DFT results

## Ni₅(SeO₃)₄Br₂ in P-1, triclinic
r²SCAN+U results
shear elastic modulus: 30 GPa
E: 78 GPa